* Cu2GaCrO4 (space group P-3m1): r2SCAN+U ω_max 762 cm^-1, DOS-weighted average phonon frequency ω_av 364 cm^-1, θ_D (from mean phonon frequency) 698 K, maximum phonon gap 17 cm^-1, zero-point energy (ZPE) 67.7 meV per atom, specific isochoric heat capacity c_v at T = 298 K 0.481 J/(g K)
* YNiAl2 (space group Cmcm): r2SCAN average vibrational frequency of the yttrium atoms 139 cm^-1, average vibrational frequency of the nickel atoms 186 cm^-1, average vibrational frequency of the aluminum atoms 268 cm^-1
* Sb2S3 (antimony(III) sulfide) (space group C2/m), free holes: r2SCAN + spin-orbit coupling (remark: The undoped crystal's own electrons and holes change the coefficient by 10 μV/K or more up to 10¹⁸ per cm³ at 900 K, and the second set's often at heavier doping and lower temperature too. Those values hang on the gap, and on giving electrons and holes the same relaxation time. r2SCAN usually makes a gap too narrow. HSE06 gives these bands a gap of 1.69 eV) thermoelectric power at 600 K and a carrier density of 1e+18 cm⁻³ 720 μV/K, thermoelectric power at 600 K and a carrier density of 1e+19 cm⁻³ 522 μV/K, thermoelectric power at 600 K and a carrier density of 1e+20 cm⁻³ 323 μV/K, thermoelectric power at 600 K and a carrier density of 1e+21 cm⁻³ 121 μV/K
* AgSnVO5 (space group C2/c), holes: HSE06 + spin-orbit coupling (remark: The holes are so heavy that they may hop rather than move in bands, which the calculation assumes) thermoelectric power at 600 K and a carrier density of 1e+18 cm⁻³ 800 μV/K, thermoelectric power at 600 K and a carrier density of 1e+19 cm⁻³ 602 μV/K, thermoelectric power at 600 K and a carrier density of 1e+20 cm⁻³ 403 μV/K, thermoelectric power at 600 K and a carrier density of 1e+21 cm⁻³ 201 μV/K
* SrBi2O6 (space group P-31m): r2SCAN lattice vibrational free energy at 50 K 58 meV per atom, lattice vibrational free energy at 100 K 55 meV per atom, lattice vibrational free energy at 200 K 43 meV per atom, lattice vibrational free energy at 298 K 23 meV per atom, lattice vibrational free energy at 600 K -77 meV per atom, lattice vibrational free energy at 1000 K -266 meV per atom
* CuPS3 (space group P4_2/mnm): r2SCAN + spin-orbit coupling (remark: The undoped crystal's own electrons and holes change the coefficient by 10 μV/K or more up to 10¹⁸ per cm³ at 900 K, and the second set's often at heavier doping and lower temperature too. Those values hang on the gap, and on giving electrons and holes the same relaxation time. r2SCAN usually makes a gap too narrow. HSE06 gives these bands a gap of 2.23 eV) undoped conductivity σ divided by scattering time τ at 900 K 0.0020 ×10¹⁸ per Ω m s
* Hg3ZnS4 (space group P-43m), free holes: r2SCAN + spin-orbit coupling (remark: The undoped crystal's own electrons and holes change the coefficient by 10 μV/K or more up to 10¹⁹ per cm³ at 600 K and up to 10¹⁹ at 900 K, and the second set's often at heavier doping and lower temperature too. Those values, of which some even have their sign reversed, hang on the gap, and on giving electrons and holes the same relaxation time. r2SCAN usually makes a gap too narrow. HSE06 gives these bands a gap of 1.04 eV) (S²σ/τ)_max at room temperature 17 ×10¹⁰ W/(m K² s), (S²σ/τ)_max at T = 600 K 46 ×10¹⁰ W/(m K² s), (S²σ/τ)_max at T = 900 K 79 ×10¹⁰ W/(m K² s)
* RbLiHfS3 (space group Cmcm), evaluated at temperature T = 300 K: r2SCAN median free path of the heat carriers 21 nm, median group velocity of heat-carrying phonons 2.2 km s⁻¹, median τ of heat-carrying phonons 11 ps
* Bi2TiO5 (space group Cmc2_1), free holes: r2SCAN + spin-orbit coupling thermoelectric power at room temperature and a carrier density of 1e+18 cm⁻³ 620 μV/K, thermoelectric power at room temperature and a carrier density of 1e+19 cm⁻³ 423 μV/K, thermoelectric power at room temperature and a carrier density of 1e+20 cm⁻³ 237 μV/K, thermoelectric power at room temperature and a carrier density of 1e+21 cm⁻³ 106 μV/K
* Zn4P6N12Se (space group I-43m), holes: r2SCAN + spin-orbit coupling thermoelectric power at room temperature and a carrier density of 1e+18 cm⁻³ 762 μV/K, thermoelectric power at room temperature and a carrier density of 1e+19 cm⁻³ 564 μV/K, thermoelectric power at room temperature and a carrier density of 1e+20 cm⁻³ 366 μV/K, thermoelectric power at room temperature and a carrier density of 1e+21 cm⁻³ 172 μV/K
* MgMnHfS4 (space group Imma): r2SCAN (remark: without LO-TO splitting) highest Γ-point phonon frequency 377 cm^-1
* Ca2SeS (space group R-3m), electron transport: HSE06 + spin-orbit coupling thermoelectric power at 600 K and a carrier density of 1e+18 cm⁻³ -582 μV/K, thermoelectric power at 600 K and a carrier density of 1e+19 cm⁻³ -385 μV/K, thermoelectric power at 600 K and a carrier density of 1e+20 cm⁻³ -196 μV/K, thermoelectric power at 600 K and a carrier density of 1e+21 cm⁻³ -61 μV/K
* C5H9DyN2O8 (space group C2221): r2SCAN (remark: signs depend on the cell's orientation) SHG tensor component d14 -0.29 pm/V
* Al(SO4)F (space group C2/c), holes: HSE06 + spin-orbit coupling thermoelectric power at room temperature and a carrier density of 1e+18 cm⁻³ 674 μV/K, thermoelectric power at room temperature and a carrier density of 1e+19 cm⁻³ 476 μV/K, thermoelectric power at room temperature and a carrier density of 1e+20 cm⁻³ 285 μV/K, thermoelectric power at room temperature and a carrier density of 1e+21 cm⁻³ 135 μV/K
* K2Pb2Ge2O7 (space group P-3): r2SCAN mean K on-site force constant 37 N/m, mean Pb on-site force constant 188 N/m, mean Ge on-site force constant 571 N/m, mean O on-site force constant 225 N/m
* CaGeSeO6 (space group P-31c), evaluated at temperature T = 600 K: r2SCAN median group speed of heat-carrying modes in the direction of poorest heat conduction 2.3 km s⁻¹, κ-weighted median phonon lifetime for transport along the least conductive direction 5.6 ps